At the r2SCAN with HSE06 band edges level, F on O's site in triclinic WO3 in P-1 (site 2i at 0.28 0.26 0.73, in the growth that favours it most) (remark: further charges may be stable) shows a formation energy with Fermi level at valence band top (charge 0) of -0.03 eV. At the r2SCAN with HSE06 band edges level, antisite vanadium on the aluminum sublattice in AlV3O9 in C2/c (at the allowed chemical potentials that minimize its formation energy) (remark: further charges may be stable) shows a formation energy with Fermi level at valence band top (charge +2) of -4.19 eV, a formation energy with Fermi level at valence band top (charge +1) of -2.47 eV and a formation energy with Fermi level at valence band top (charge 0) of 0.11 eV. According to r2SCAN with HSE06 band edges, lanthanum incorporated on the barium sublattice (La_{Ba}) in Ba2CaWO6 (barium calcium tungstate) in I4/m (at the allowed chemical potentials that minimize its formation energy) (remark: further charges may be stable) has a formation energy with Fermi level at valence band top (charge +1) of -3.02 eV and a formation energy with Fermi level at valence band top (charge 0) of 0.71 eV. According to r2SCAN with HSE06 band edges, niobium incorporated on the tungsten sublattice (Nb_{W}) in La2W2O9 in P-1 (Wyckoff position 2i (0.34, 0.35, 0.8), at the chemical potential limit that most favours the defect) has a formation energy with Fermi level at valence band top (charge 0) of 1.82 eV and a formation energy with Fermi level at valence band top (charge -1) of 2.89 eV. At the r2SCAN with HSE06 band edges level, aluminum incorporated on the hafnium sublattice (Al_{Hf}) in Na2HfSi2O7 in P-1 (at the allowed chemical potentials that minimize its formation energy) (remark: further charges may be stable) shows a formation energy with Fermi level at valence band top (charge 0) of 1.75 eV and a formation energy with Fermi level at valence band top (charge -1) of 3.79 eV. According to r2SCAN with HSE06 band edges, antisite niobium on the lead sublattice (Nb_{Pb}) in Pb2NbO2(SeO3)2Cl in P21 (2a position (0.31, 0.45, 0.52), optimal growth conditions for forming this defect) (remark: further charges may be stable) has a formation energy with Fermi level at valence band top (charge +3) of -2.77 eV, a formation energy with Fermi level at valence band top (charge +2) of -0.39 eV and a formation energy with Fermi level at valence band top (charge +1) of 2.36 eV. According to r2SCAN with HSE06 band edges, niobium incorporated on the hafnium sublattice (Nb_{Hf}) in BaHfSi3O9 in P-6c2 (at the allowed chemical potentials that minimize its formation energy) has a formation energy with Fermi level at valence band top (charge +1) of -3.93 eV, a formation energy with Fermi level at valence band top (charge 0) of 0.39 eV and a formation energy with Fermi level at valence band top (charge -1) of 5.86 eV. At the r2SCAN with HSE06 band edges level, lanthanum incorporated on the barium sublattice (La_{Ba}) in Ba3CdTa2O9 (barium cadmium tantalate) in P-3m1 (2d (1/3, 2/3, z) with z = 0.34, growth limit where the defect's ΔHf is lowest) (remark: further charges may be stable) shows a formation energy with Fermi level at valence band top (charge +1) of -2.38 eV.